SnSiGe₂ (space group P4̄m2), (001) plane strained biaxially by -1.5% | PET-OMat-S (machine-learned potential) | volume 25.3 Å³ per atom
CdAs₂ (space group I4₁22), 4.5 GPa | LDA | volume 21.9 Å³ per atom
TaNb2Ga (space group P4/mmm) | HSE06 | volume 17.1 Å³ per atom
ZrTiSi (space group Fmmm) | PBEsol | volume 16.9 Å³ per atom